Relaxed structures from a DFT study of interstitial H near the interface of HfO2 on Ge(001)

They can include metastable forms and reference structures, such as a clean host or a free molecule. Learned potentials proposed many of the starting structures, and made any amorphous part.

A periodic cell (Ge88H5Hf37O86, charge -1), relaxed in r2SCAN:
216
Lattice="11.3521 0 0 0 11.3521 0 -0.0988 -0.4446 27.7928" pbc="T T T"
Ge 11.097 8.86 0.409
Ge 0.435 2.498 0.491
Ge 8.212 5.548 0.523
Ge 5.903 7.979 0.491
Ge 2.735 0.072 0.6
Ge 8.763 0.045 0.661
Ge 5.179 3.273 0.67
Ge 3.363 5.044 0.674
Ge 9.873 7.072 1.656
Ge 7.117 9.832 1.71
Ge 4.265 1.407 1.938
Ge 1.339 9.939 1.948
Ge 10.131 1.448 2.046
Ge 1.525 4.129 1.966
Ge 4.259 6.934 1.961
Ge 6.994 4.14 2.055
Ge 11.339 5.654 3.157
Ge 8.532 8.457 3.236
Ge 5.717 11.255 3.214
Ge 2.812 8.453 3.263
Ge 8.553 2.789 3.366
Ge 0.049 -0.047 3.492
Ge 2.844 2.711 3.457
Ge 5.694 5.638 3.476
Ge 7.132 1.295 4.706
Ge 9.965 4.274 4.72
Ge 1.404 7.014 4.675
Ge 4.274 9.879 4.688
Ge 4.265 4.172 4.814
Ge 7.139 7.096 4.773
Ge 9.917 9.842 4.755
Ge 1.46 1.353 4.899
Ge 5.722 2.734 6.149
Ge 2.823 5.619 6.144
Ge 0.015 8.428 6.135
Ge 2.903 -0.087 6.217
Ge 8.528 -0.074 6.169
Ge 0.012 2.833 6.191
Ge 8.551 5.669 6.175
Ge 5.688 8.489 6.163
Ge 7.124 4.193 7.549
Ge 4.324 1.353 7.621
Ge 9.945 1.372 7.58
Ge 1.448 4.234 7.617
Ge 4.241 7.047 7.556
Ge 9.972 7.056 7.617
Ge 1.433 9.84 7.574
Ge 7.117 9.892 7.599
Ge 5.662 5.602 8.95
Ge 0.03 -0.065 8.985
Ge 5.726 -0.067 9.038
Ge 2.88 2.79 9.01
Ge 8.554 2.82 8.989
Ge 0.029 5.64 9.031
Ge 2.832 8.441 9.011
Ge 8.564 8.507 9.019
Ge 7.095 7.045 10.32
Ge 1.454 1.348 10.396
Ge 7.168 1.38 10.399
Ge 10.005 4.192 10.436
Ge 4.249 9.871 10.403
Ge 4.273 4.225 10.461
Ge 1.397 7.074 10.479
Ge 9.987 9.913 10.499
Ge 8.57 5.711 11.721
Ge 5.659 8.406 11.748
Ge 2.88 -0.022 11.829
Ge 5.753 2.77 11.807
Ge 8.604 0.054 11.891
Ge 0.079 2.727 11.863
Ge 2.76 5.608 11.875
Ge 0.044 8.506 11.991
Ge 7.329 4.131 13.094
Ge 7.079 9.92 13.073
Ge 4.27 1.451 13.232
Ge 4.221 7.004 13.221
Ge 1.372 4.207 13.339
Ge 9.917 7.034 13.345
Ge 10.071 1.362 13.435
Ge 1.495 9.989 13.376
H 1.588 1.462 13.477
Ge 5.911 5.637 14.27
Ge 5.548 -0.178 14.453
Ge 10.83 5.132 14.525
Ge 8.198 8.364 14.542
Ge 2.431 2.378 14.598
Ge 9.132 3.318 14.589
Ge 3.186 8.743 14.623
O 6.778 7.216 14.694
Ge 0.203 0.065 14.991
O 4.386 10.01 15.234
H 6.374 0.402 15.619
O 1.288 1.325 15.765
O 5.85 5.175 15.98
H 11.248 5.392 15.957
O 3.347 2.721 16.124
O 2.597 8.421 16.225
O 8.659 3.015 16.274
O 2.968 5.579 16.341
O 7.979 8.792 16.257
O 10.789 10.692 16.378
O 8.448 5.911 16.672
Hf 6.558 7.086 16.841
O 0.005 7.869 17.017
O 4.947 8.046 17.192
O 4.299 0.51 17.356
Hf 1.816 6.87 17.422
O 8.069 0.465 17.5
O 5.726 2.987 17.454
Hf 7.445 4.154 17.452
Hf 3.901 4.308 17.505
O 2.051 10.602 17.541
Hf 3.993 9.787 17.556
Hf 2.378 1.291 17.662
O 0.237 5.605 17.915
Hf 6.187 1.078 17.959
Hf 0.22 9.667 18.057
O 2.162 3.291 18.173
Hf 9.805 6.674 18.176
Hf 8.152 9.786 18.158
O 6.086 10.253 18.212
O 5.815 5.58 18.341
Hf 9.703 1.508 18.528
O 7.569 7.676 18.523
O 0.461 1.157 18.605
O 9.829 8.574 18.817
O 2.78 5.635 18.885
O 1.839 8.278 18.909
O 9.825 10.859 18.891
O 7.982 2.677 18.954
O 10.422 3.438 18.97
O 8.295 5.213 18.961
Hf 0.855 4.258 19.313
O 3.925 9.847 19.575
O 2.861 1.09 19.773
O 5.738 0.945 19.861
O 4.24 3.724 19.869
Hf 6.749 6.399 19.914
O 7.724 10.139 20.145
O 0.565 10.172 20.081
O 10.219 6.096 20.171
Hf 9.031 3.985 20.464
O 5.941 8.128 20.513
Hf 1 0.833 20.64
O 10.017 1.369 20.619
Hf 5.719 10.209 20.563
O 1.22 2.853 20.844
Hf 3.389 5.398 20.837
Hf 2.396 9.065 20.754
Hf 4.4 2.05 20.885
O 1.231 5.43 21.024
Hf 9.55 10.384 20.979
O 7.821 5.404 21.328
O 3.33 7.324 21.333
O 5.346 5.75 21.475
O 10.434 3.911 21.915
Hf 10.962 6.723 21.931
O 9.532 8.556 21.907
O 4.163 9.52 22.043
O 2.005 10.811 21.997
O 8.043 2.99 22.066
O 5.42 0.293 22.22
O 0.886 8.293 22.153
O 10.89 -0.14 22.377
O 8.352 0.121 22.372
Hf 5.151 7.731 22.399
O 3.203 1.726 22.487
O 5.329 3.119 22.499
O 3.028 4.371 22.536
Hf 1.001 3.876 22.636
Hf 9.666 1.826 22.74
O 6.742 9.189 22.737
Hf 6.756 4.473 22.768
Hf 3.639 -0.145 23.291
O 0.342 2.045 23.412
O 9.522 6.422 23.353
O 6.76 6.67 23.379
O 0.622 5.707 23.536
Hf 0.594 9.864 23.451
Hf 8.375 8.19 23.648
Hf 6.796 -0.205 23.735
Hf 3.855 3.184 23.973
O 4.594 7.472 24.334
O 2.426 9.861 24.316
O 9.556 3.399 24.43
O 10.32 9.052 24.441
O 9.274 0.976 24.619
O 4.994 10.407 24.625
O 6.703 1.611 24.742
O 1.872 3.683 24.677
O 7.385 4.516 24.736
O 4.887 4.71 24.779
O 3.113 1.383 24.928
O 7.963 9.875 24.901
O 0.286 -0.15 25.144
Hf 9.38 5.371 25.065
Hf 1.14 1.71 25.245
Hf 6.079 6.289 25.291
Hf 1.45 5.722 25.445
O 8.125 6.985 25.467
Hf 8.237 2.449 25.622
Hf 3.683 8.867 25.557
Hf 9.707 10.63 25.587
O 2.181 7.518 25.689
O 11.003 5.738 26.174
O 5.245 7.809 26.649
O 11.208 2.482 26.659
O 2.615 4.959 26.918
H 0.321 8.071 26.883
O 8.501 0.603 26.991
H 5.563 2.446 27.048
O 8.64 4.118 26.954
O 3.401 9.946 27.243
O 1.592 0.893 27.59
O 6.713 6.061 27.618
O 9.869 9.793 27.587

A periodic cell (Ge88H5Hf37O86, charge +1), relaxed in r2SCAN:
216
Lattice="11.3521 0 0 0 11.3521 0 -0.0988 -0.4446 27.7928" pbc="T T T"
Ge 11.08 8.768 0.448
Ge 0.337 2.443 0.476
Ge 5.843 7.948 0.519
Ge 2.648 0.06 0.613
Ge 3.288 4.983 0.634
Ge 8.132 5.515 0.55
Ge 5.11 3.223 0.65
Ge 8.766 11.295 0.708
Ge 9.815 7.015 1.677
Ge 7.07 9.778 1.724
Ge 4.199 1.373 1.937
Ge 1.453 4.08 1.94
Ge 4.182 6.877 1.938
Ge 6.92 4.078 2.049
Ge 1.3 9.889 1.961
Ge 10.087 1.394 2.078
Ge 11.285 5.596 3.15
Ge 8.479 8.404 3.244
Ge 5.659 11.216 3.197
Ge 2.768 8.403 3.258
Ge 2.773 2.668 3.444
Ge 8.491 2.739 3.359
Ge 5.625 5.588 3.457
Ge 0.011 11.247 3.506
Ge 7.072 1.247 4.69
Ge 9.913 4.219 4.707
Ge 1.354 6.963 4.654
Ge 4.235 9.827 4.672
Ge 4.205 4.122 4.796
Ge 7.082 7.036 4.759
Ge 9.868 9.788 4.752
Ge 1.418 1.301 4.899
Ge 5.675 2.693 6.127
Ge 2.773 5.574 6.118
Ge 5.645 8.441 6.144
Ge 11.322 8.369 6.114
Ge 8.472 11.229 6.142
Ge 11.309 2.776 6.172
Ge 8.504 5.616 6.157
Ge 2.874 11.216 6.201
Ge 7.08 4.146 7.532
Ge 4.203 6.99 7.522
Ge 1.397 9.781 7.534
Ge 4.296 1.306 7.602
Ge 9.877 1.323 7.551
Ge 1.403 4.179 7.576
Ge 9.932 6.999 7.596
Ge 7.081 9.839 7.575
Ge -0.025 -0.122 8.915
Ge 5.632 5.567 8.925
Ge 5.718 -0.102 9.016
Ge 2.855 2.762 8.964
Ge 8.501 2.767 8.979
Ge -0.011 5.568 8.996
Ge 2.792 8.377 8.964
Ge 8.524 8.452 8.99
Ge 1.394 1.31 10.286
Ge 7.072 6.997 10.304
Ge 4.25 9.79 10.323
Ge 7.127 1.351 10.423
Ge 9.948 4.15 10.415
Ge 4.245 4.189 10.426
Ge 1.381 6.985 10.426
Ge 9.962 9.865 10.445
Ge 2.845 -0.077 11.646
Ge 8.518 5.652 11.729
Ge 5.648 8.368 11.732
Ge 0.067 2.696 11.786
Ge 5.67 2.737 11.817
Ge 8.599 -0.011 11.869
Ge 2.757 5.564 11.857
Ge -0.028 8.382 11.891
Ge 4.134 1.333 13.134
Ge 7.253 4.094 13.118
Ge 1.664 9.717 13.095
Ge 7.054 9.907 13.053
Ge 4.246 6.939 13.211
Ge 1.331 4.156 13.283
Ge 9.882 6.986 13.335
Ge 10.007 1.438 13.381
H 0.854 10.579 14.214
Ge 5.914 5.638 14.334
Ge 5.539 -0.141 14.409
Ge 10.831 5.109 14.532
Ge 8.196 8.373 14.524
Ge 2.692 2.621 14.631
Ge 9.085 3.366 14.591
Ge 3.302 8.691 14.614
O 6.784 7.227 14.713
Ge 0.125 0.492 15.197
O 4.442 10.013 15.219
H 6.327 0.575 15.514
O 1.558 1.496 15.645
O 3.909 3.15 15.707
H 11.28 5.345 15.963
O 5.888 5.258 16.061
O 3.082 5.677 16.209
O 2.643 8.473 16.182
O 8.033 8.839 16.226
O 8.684 3.058 16.275
O 10.891 10.964 16.55
O 8.508 5.97 16.683
Hf 6.653 7.164 16.886
O 0.165 7.865 16.941
O 4.967 8.023 17.25
O 4.345 0.685 17.415
Hf 4.122 4.423 17.355
Hf 1.957 6.854 17.372
O 2.174 10.655 17.418
O 5.856 3.053 17.489
Hf 7.56 4.225 17.525
Hf 4.152 9.832 17.514
O 8.214 0.56 17.562
O 6.169 10.37 17.806
O 2.378 3.261 17.882
O 0.358 5.627 17.903
Hf 6.266 1.148 18.022
Hf 2.462 1.224 17.974
Hf 0.469 9.625 18.01
Hf 9.935 6.802 18.11
Hf 8.229 9.914 18.136
O 5.971 5.632 18.395
O 9.925 8.822 18.477
O 7.669 7.777 18.55
O 0.486 1.279 18.697
Hf 9.743 1.569 18.671
O 2.956 5.599 18.765
O 1.994 8.296 18.838
O 10.49 3.551 18.928
O 8.025 2.738 19.012
O 8.459 5.288 19.01
Hf 1.032 4.153 19.14
O 9.752 -0.306 19.381
O 4.047 9.89 19.559
O 5.752 0.903 19.915
O 2.876 1.074 19.93
O 4.292 3.677 19.927
O 0.899 10.279 19.904
Hf 6.887 6.5 19.962
O 10.324 6.599 20.055
O 7.549 10.129 20.059
Hf 9.134 4.021 20.494
O 5.957 8.161 20.585
Hf 2.442 9.107 20.726
Hf 0.854 0.847 20.792
O 10.03 1.842 20.788
O 1.231 2.869 20.791
O 1.351 5.382 20.818
Hf 3.455 5.4 20.762
Hf 5.662 10.248 20.758
Hf 4.455 2.06 21.002
Hf 9.184 10.341 21.216
O 3.358 7.328 21.285
O 7.938 5.498 21.366
O 5.413 5.762 21.468
O 10.518 4.494 21.873
Hf 10.892 6.713 21.93
O 0.845 8.34 22.036
O 9.37 8.505 21.962
O 8.087 3.108 22.096
O 4.101 9.542 22.092
O 1.941 10.872 22.081
O 10.806 -0.194 22.214
O 5.347 0.338 22.353
Hf 5.096 7.72 22.411
O 8.197 0.235 22.452
O 3.174 1.78 22.542
Hf 1.039 3.982 22.518
O 3.074 4.429 22.518
O 5.357 3.143 22.622
Hf 9.535 1.849 22.822
Hf 6.773 4.557 22.751
O 6.702 9.28 22.769
O 0.257 2.098 23.242
Hf 3.543 -0.096 23.39
O 6.714 6.738 23.407
Hf 0.577 9.832 23.389
O 0.808 5.85 23.452
O 9.533 6.457 23.481
Hf 8.307 8.155 23.755
Hf 6.672 -0.228 23.93
Hf 3.793 3.249 24.011
O 4.534 7.484 24.348
O 2.386 9.769 24.301
O 9.465 3.366 24.45
O 10.31 9.037 24.422
O 1.763 3.689 24.587
O 9.368 0.911 24.672
O 7.28 4.625 24.706
O 4.919 10.453 24.722
O 6.797 1.57 24.921
O 4.739 4.749 24.933
O 2.974 1.39 24.95
O 7.961 9.879 24.967
O 0.301 -0.161 25.051
Hf 0.996 1.755 25.143
Hf 9.265 5.359 25.125
Hf 5.994 6.287 25.329
Hf 1.414 5.715 25.408
O 8.064 7.008 25.545
Hf 3.595 8.822 25.618
Hf 9.765 10.556 25.627
Hf 8.371 2.307 25.794
O 2.146 7.483 25.839
O 10.965 5.675 26.113
O 11.033 2.366 26.635
O 5.197 7.815 26.679
O 2.494 4.804 26.88
H 0.295 7.968 26.922
O 8.548 0.525 27.047
H 5.501 2.375 27.041
O 8.573 4.098 26.967
O 3.33 9.954 27.253
O 1.481 0.846 27.596
O 6.643 6.029 27.635
O 9.877 9.716 27.617

A periodic cell (Ge88H5Hf37O86, net moment 1 μB), relaxed in r2SCAN:
216
Lattice="11.3521 0 0 0 11.3521 0 -0.0988 -0.4446 27.7928" pbc="T T T"
Ge 11.07 8.755 0.436
Ge 0.327 2.432 0.467
Ge 8.129 5.501 0.539
Ge 5.843 7.938 0.513
Ge 2.641 0.047 0.61
Ge 5.094 3.206 0.641
Ge 3.278 4.968 0.641
Ge 8.761 11.281 0.684
Ge 9.802 7.005 1.668
Ge 7.06 9.772 1.713
Ge 4.184 1.363 1.936
Ge 1.437 4.066 1.938
Ge 4.172 6.868 1.928
Ge 6.905 4.065 2.036
Ge 1.283 9.875 1.954
Ge 10.067 1.381 2.064
Ge 11.265 5.582 3.145
Ge 8.462 8.392 3.235
Ge 5.641 11.202 3.192
Ge 2.748 8.385 3.253
Ge 2.752 2.653 3.443
Ge 8.468 2.721 3.351
Ge 5.606 5.573 3.449
Ge 11.334 11.23 3.496
Ge 7.047 1.233 4.688
Ge 9.887 4.204 4.696
Ge 1.329 6.948 4.651
Ge 7.059 7.027 4.747
Ge 4.208 9.815 4.663
Ge 4.18 4.113 4.792
Ge 9.839 9.774 4.751
Ge 1.385 1.286 4.885
Ge 5.642 2.677 6.126
Ge 2.741 5.557 6.124
Ge 8.477 5.604 6.146
Ge 5.616 8.427 6.136
Ge 11.29 8.35 6.117
Ge 8.433 11.209 6.149
Ge 11.281 2.762 6.167
Ge 2.832 11.198 6.191
Ge 9.854 1.302 7.54
Ge 7.052 4.138 7.516
Ge 4.171 6.987 7.516
Ge 1.36 9.767 7.534
Ge 4.238 1.294 7.587
Ge 1.363 4.162 7.582
Ge 9.894 6.981 7.597
Ge 7.028 9.824 7.586
Ge 5.596 5.555 8.919
Ge 11.284 11.202 8.931
Ge 5.625 -0.12 9.015
Ge 2.799 2.732 8.984
Ge 8.477 2.757 8.96
Ge 11.307 5.555 9.016
Ge 2.761 8.369 8.976
Ge 8.482 8.433 8.997
Ge 1.348 1.271 10.315
Ge 7.026 6.974 10.306
Ge 7.062 1.344 10.351
Ge 9.929 4.106 10.42
Ge 4.198 4.188 10.413
Ge 1.346 6.989 10.432
Ge 4.166 9.794 10.373
Ge 9.905 9.839 10.458
Ge 8.481 5.613 11.727
Ge 5.595 8.359 11.75
Ge 2.698 -0.153 11.774
Ge 8.523 0.033 11.813
Ge -0.017 2.602 11.842
Ge 5.647 2.74 11.781
Ge 2.723 5.561 11.874
Ge -0.004 8.416 11.927
Ge 7.039 9.888 13.014
Ge 4.13 1.321 13.075
Ge 7.217 4.069 13.118
Ge 4.16 6.999 13.241
Ge 1.31 4.101 13.264
Ge 9.866 6.955 13.28
Ge 9.999 1.215 13.435
Ge 1.274 9.966 13.399
Ge 5.923 5.715 14.327
Ge 5.527 -0.148 14.369
Ge 10.803 5.068 14.494
Ge 8.329 8.476 14.499
Ge 2.833 2.7 14.608
Ge 9.097 3.254 14.562
Ge 3.127 8.819 14.606
O 6.851 7.264 14.682
Ge 10.457 10.399 14.884
O 4.379 10.059 15.188
H 1.517 0.802 15.342
H 6.309 0.564 15.485
O 4.061 3.359 15.59
O 1.854 1.609 15.757
H 11.245 5.338 15.921
O 5.944 5.303 16.051
O 3.088 5.749 16.242
O 2.673 8.494 16.235
O 8.065 8.851 16.237
O 8.674 3.065 16.26
O 10.736 10.758 16.586
O 8.549 5.991 16.682
Hf 6.7 7.205 16.836
O 0.123 7.903 16.972
O 5.02 8.066 17.219
Hf 4.16 4.496 17.345
O 4.366 0.681 17.394
Hf 1.934 6.899 17.399
O 2.153 10.658 17.445
O 5.863 3.065 17.495
Hf 7.559 4.236 17.491
Hf 4.163 9.849 17.484
O 8.226 0.578 17.57
O 6.201 10.377 17.849
O 2.456 3.282 17.869
O 0.368 5.642 17.905
Hf 2.476 1.23 17.96
Hf 6.283 1.154 18.006
Hf 9.93 6.771 18.141
Hf 0.402 9.665 18.068
Hf 8.282 9.916 18.129
O 5.931 5.648 18.379
O 7.674 7.793 18.537
O 0.517 1.305 18.688
Hf 9.772 1.604 18.652
O 9.937 8.74 18.695
O 2.941 5.619 18.791
O 10.537 3.579 18.918
O 1.946 8.29 18.896
O 8.078 2.78 19.004
O 8.414 5.309 18.977
Hf 1.092 4.175 19.124
O 9.825 11.034 19.302
O 4.048 9.896 19.532
O 5.775 0.931 19.901
O 2.911 1.096 19.941
Hf 6.865 6.513 19.926
O 0.925 10.326 19.942
O 4.312 3.713 19.968
O 10.288 6.35 20.103
O 7.598 10.162 20.057
Hf 9.199 4.117 20.464
O 5.964 8.188 20.558
Hf 2.464 9.13 20.724
Hf 5.684 10.267 20.701
Hf 0.897 0.878 20.807
O 10.083 1.816 20.763
O 1.276 2.903 20.781
O 1.355 5.4 20.847
Hf 3.463 5.425 20.786
Hf 4.477 2.076 20.999
Hf 9.265 10.329 21.161
O 7.94 5.539 21.338
O 3.377 7.354 21.305
O 5.425 5.791 21.468
Hf 10.938 6.689 21.938
O 9.405 8.497 21.937
O 8.123 3.137 22.048
O 10.534 4.439 21.95
O 0.856 8.344 22.024
O 4.141 9.575 22.069
O 1.972 10.89 22.099
O 10.842 -0.201 22.216
O 5.382 0.354 22.331
O 8.252 0.227 22.415
Hf 5.131 7.75 22.401
Hf 1.066 3.976 22.526
O 3.204 1.799 22.55
O 5.38 3.165 22.64
O 3.1 4.462 22.552
Hf 6.807 4.571 22.719
Hf 9.558 1.867 22.779
O 6.732 9.277 22.756
O 0.296 2.078 23.221
Hf 3.583 -0.085 23.383
O 6.739 6.749 23.399
Hf 0.607 9.835 23.383
O 0.834 5.857 23.461
O 9.56 6.456 23.471
Hf 8.337 8.16 23.729
Hf 6.714 -0.224 23.884
Hf 3.82 3.266 24.023
O 4.556 7.49 24.337
O 2.424 9.767 24.29
O 9.484 3.369 24.439
O 10.336 9.033 24.411
O 9.407 0.914 24.645
O 1.772 3.687 24.596
O 7.293 4.635 24.68
O 4.959 10.461 24.706
O 6.834 1.569 24.892
O 7.99 9.88 24.942
O 2.99 1.394 24.955
O 4.741 4.754 24.989
O 0.333 -0.173 25.053
Hf 1.013 1.748 25.13
Hf 9.277 5.361 25.113
Hf 6.013 6.292 25.315
Hf 1.428 5.716 25.413
O 8.087 7.01 25.535
Hf 3.619 8.825 25.609
Hf 9.786 10.557 25.606
Hf 8.405 2.299 25.773
O 2.176 7.481 25.842
O 10.974 5.678 26.109
O 11.029 2.35 26.622
O 5.218 7.821 26.671
O 2.471 4.791 26.895
H 0.29 7.954 26.914
O 8.56 0.513 27.023
H 5.476 2.355 27.032
O 8.576 4.091 26.954
O 3.338 9.954 27.249
O 1.475 0.836 27.596
O 6.646 6.024 27.626
O 9.875 9.704 27.6

A periodic cell (Ge88H5Hf37O86, net moment 1 μB), relaxed in r2SCAN:
216
Lattice="11.3521 0 0 0 11.3521 0 -0.0988 -0.4446 27.7928" pbc="T T T"
Ge 0.293 2.425 0.467
Ge 8.121 5.492 0.529
Ge 5.837 7.919 0.515
Ge 11.06 8.735 0.453
Ge 2.61 0.062 0.596
Ge 5.073 3.193 0.634
Ge 3.27 4.95 0.64
Ge 8.758 11.252 0.69
Ge 9.786 6.994 1.682
Ge 7.046 9.757 1.723
Ge 4.165 1.358 1.935
Ge 1.418 4.064 1.931
Ge 4.16 6.851 1.926
Ge 6.888 4.057 2.023
Ge 1.266 9.883 1.952
Ge 10.055 1.362 2.073
Ge 11.26 5.586 3.153
Ge 2.752 8.398 3.233
Ge 8.456 8.391 3.249
Ge 5.63 11.201 3.196
Ge 8.462 2.728 3.341
Ge 2.74 2.657 3.445
Ge 5.607 5.573 3.446
Ge 11.338 11.234 3.512
Ge 1.333 6.964 4.645
Ge 7.043 1.241 4.687
Ge 9.88 4.205 4.698
Ge 4.201 9.811 4.667
Ge 4.178 4.119 4.794
Ge 7.053 7.026 4.761
Ge 9.839 9.779 4.762
Ge 1.385 1.294 4.907
Ge 5.649 2.691 6.127
Ge 2.752 5.581 6.117
Ge 5.622 8.445 6.142
Ge 11.305 8.368 6.118
Ge 8.443 11.233 6.148
Ge 11.284 2.784 6.177
Ge 8.486 5.614 6.154
Ge 2.853 11.213 6.197
Ge 7.056 4.15 7.532
Ge 4.178 7.002 7.528
Ge 1.373 9.788 7.544
Ge 4.264 1.305 7.602
Ge 9.856 1.327 7.558
Ge 1.374 4.196 7.585
Ge 9.91 6.998 7.601
Ge 7.046 9.845 7.586
Ge 11.311 -0.107 8.927
Ge 5.618 5.585 8.924
Ge 5.681 -0.09 9.027
Ge 2.838 2.784 8.954
Ge 8.48 2.779 8.981
Ge -0.021 5.599 9.019
Ge 2.773 8.39 8.982
Ge 8.524 8.479 8.986
Ge 1.379 1.339 10.29
Ge 7.062 7.023 10.296
Ge 7.103 1.359 10.422
Ge 4.224 4.208 10.422
Ge 9.936 4.157 10.419
Ge 4.202 9.82 10.357
Ge 1.35 7.035 10.471
Ge 9.942 9.886 10.471
Ge 2.788 -0.054 11.689
Ge 8.521 5.687 11.717
Ge 5.643 8.4 11.73
Ge 0.018 2.68 11.798
Ge 5.675 2.776 11.803
Ge 8.604 0.048 11.877
Ge 2.734 5.579 11.854
Ge 0.014 8.503 11.957
Ge 4.141 1.369 13.112
Ge 7.28 4.106 13.11
Ge 7.054 9.944 13.054
Ge 4.227 6.962 13.195
Ge 1.317 4.139 13.266
Ge 9.898 7.027 13.307
Ge 1.48 10.018 13.325
Ge 10.067 1.36 13.462
Ge 5.926 5.663 14.302
Ge 5.536 -0.1 14.411
Ge 3.299 8.839 14.44
Ge 10.826 5.128 14.488
Ge 8.214 8.403 14.512
Ge 2.685 2.608 14.63
Ge 9.123 3.334 14.569
O 6.785 7.258 14.71
Ge 0.356 0.198 15.013
O 4.421 10.064 15.256
H 6.301 0.609 15.541
O 1.623 1.433 15.65
O 3.861 3.219 15.724
H 11.288 5.41 15.903
O 5.901 5.263 16.041
O 2.493 8.476 16.018
O 8.044 8.846 16.238
O 8.685 3.088 16.272
O 3.085 5.783 16.286
H 2.134 9.358 16.347
O 10.978 10.877 16.469
O 8.489 6.006 16.676
Hf 6.613 7.178 16.853
O 0.113 7.927 17.029
O 4.915 8.074 17.171
Hf 4.087 4.45 17.359
Hf 1.88 6.884 17.44
O 2.188 10.542 17.382
O 4.357 0.711 17.453
O 5.836 3.069 17.496
Hf 7.526 4.232 17.455
O 8.226 0.561 17.574
Hf 4.266 9.898 17.577
O 6.212 10.401 17.84
Hf 2.42 1.204 17.883
O 2.364 3.244 17.901
O 0.328 5.631 17.918
Hf 6.307 1.195 18.053
Hf 9.893 6.728 18.131
Hf 0.273 9.718 18.113
Hf 8.237 9.88 18.114
O 5.863 5.67 18.371
O 7.574 7.795 18.534
Hf 9.762 1.576 18.642
O 0.502 1.243 18.674
O 9.87 8.677 18.675
O 2.86 5.571 18.817
O 10.495 3.539 18.932
O 1.966 8.304 18.88
O 8.027 2.74 18.988
O 8.363 5.289 18.962
Hf 1.041 4.163 19.158
O 9.888 10.933 19.16
O 4.1 9.901 19.595
O 5.773 0.913 19.935
O 2.877 1.078 19.881
Hf 6.815 6.494 19.933
O 0.928 10.312 19.949
O 4.274 3.693 19.951
O 7.614 10.193 20.049
O 10.239 6.307 20.103
Hf 9.132 4.091 20.46
O 5.97 8.178 20.588
O 10.035 1.664 20.735
Hf 2.478 9.118 20.727
Hf 0.936 0.857 20.826
O 1.245 2.885 20.782
Hf 3.427 5.397 20.802
Hf 5.736 10.26 20.811
O 1.301 5.399 20.882
Hf 4.432 2.05 20.982
Hf 9.306 10.368 21.13
O 7.891 5.502 21.331
O 3.362 7.333 21.291
O 5.385 5.764 21.469
O 10.494 4.34 21.929
Hf 10.958 6.654 21.918
O 9.39 8.547 21.907
O 8.087 3.101 22.038
O 0.852 8.31 22.012
O 4.132 9.546 22.105
O 1.987 10.848 22.091
O 10.871 -0.236 22.231
O 8.251 0.203 22.417
O 5.368 0.356 22.371
Hf 5.104 7.728 22.416
O 3.154 1.767 22.524
O 3.06 4.427 22.546
O 5.342 3.13 22.619
Hf 1.03 3.933 22.554
Hf 6.767 4.54 22.725
O 6.7 9.299 22.74
Hf 9.547 1.856 22.79
O 0.286 2.038 23.232
Hf 3.574 -0.106 23.408
O 9.552 6.451 23.42
O 6.731 6.755 23.375
Hf 0.605 9.794 23.392
O 0.79 5.803 23.469
Hf 8.331 8.161 23.689
Hf 6.713 -0.215 23.924
Hf 3.8 3.242 24.019
O 4.547 7.471 24.342
O 2.423 9.742 24.292
O 9.479 3.354 24.424
O 10.331 9.001 24.404
O 9.424 0.887 24.634
O 1.755 3.649 24.605
O 7.294 4.646 24.658
O 4.961 10.455 24.728
O 2.991 1.371 24.946
O 6.871 1.572 24.914
O 4.754 4.74 24.921
O 7.986 9.86 24.927
O 0.335 -0.211 25.059
Hf 9.272 5.359 25.084
Hf 1.004 1.706 25.165
Hf 6.021 6.29 25.311
Hf 1.415 5.687 25.429
O 8.091 7.011 25.497
Hf 3.607 8.802 25.631
Hf 9.783 10.524 25.608
Hf 8.46 2.275 25.806
O 2.162 7.457 25.826
O 10.956 5.657 26.105
O 10.965 2.317 26.611
O 5.21 7.812 26.669
O 8.572 4.092 26.928
O 2.484 4.771 26.875
H 0.278 7.922 26.934
O 8.568 0.478 27.014
H 5.44 2.351 27.017
O 3.294 9.957 27.231
O 1.465 0.867 27.547
O 6.65 6.021 27.59
O 9.863 9.675 27.589
